DFT results

When La₂AlSi₂ (space group Immm, orthorhombic) (cell parameters taken from La₂InSi₂) is calculated with r2SCAN, the electron-phonon mass enhancement parameter λ is 0.855 and the average distance an electron travels between collisions at room temperature is 2.964 nm.
We ran PBEsol on ZrV₂Mo₃ (space group Cmmm, orthorhombic) (cell parameters taken from TiV₂Mo₃) and found that its electron-phonon mass enhancement parameter λ is 0.505 and its average distance an electron travels between collisions at room temperature is 6.393 nm.
When BaSrIn (space group F-43m) is calculated with r2SCAN (remark: doubtful), the electron-phonon mass enhancement parameter λ is 0.348 and the average distance an electron travels between collisions at room temperature is 4.024 nm.
We ran r2SCAN on NbRu2Ti (space group Fm-3m) and found that its electron-phonon mass enhancement parameter λ is 1.081 and its average distance an electron travels between collisions at room temperature is 3.123 nm.
When V₂Al (space group Cmcm, orthorhombic) is calculated with r2SCAN, the electron-phonon mass enhancement parameter λ is 0.500 and the average distance an electron travels between collisions at room temperature is 2.598 nm.
We ran PBEsol on ordered W₀.₇₅Mo₀.₂₅ (space group Cmcm, orthorhombic) and found that its electron-phonon mass enhancement parameter λ is 0.302 and its average distance an electron travels between collisions at room temperature is 15.93 nm.
We ran r2SCAN on Ba₂AuIn₃ (space group Cm, monoclinic) and found that its electron-phonon mass enhancement parameter λ is 0.798 and its average distance an electron travels between collisions at room temperature is 2.557 nm.
When Ta2NbTiN4 (space group Pmm2) (on the lattice of Ta2NbVN4) is calculated with PBEsol, the electron-phonon mass enhancement parameter λ is 0.262 and the average distance an electron travels between collisions at room temperature is 6.950 nm.
When NbSi (space group P2₁3, cubic) is calculated with PBEsol, the electron-phonon mass enhancement parameter λ is 0.744 and the average distance an electron travels between collisions at room temperature is 4.445 nm.
We ran r2SCAN on La₂InGe (space group Amm2, orthorhombic) and found that its electron-phonon mass enhancement parameter λ is 0.568 and its average distance an electron travels between collisions at room temperature is 2.170 nm.
We ran PBEsol on cubic ZrN and found that its electron-phonon mass enhancement parameter λ is 0.689 and its average distance an electron travels between collisions at room temperature is 6.050 nm. Experimentally, it has an electron–phonon coupling constant of 0.67.
When CaCuO2 (space group P4/mmm) (-1.6% biaxial strain in the (110) plane) is calculated with PBEsol, the electron-phonon mass enhancement parameter λ is 0.110 and the average distance an electron travels between collisions at room temperature is 33.34 nm.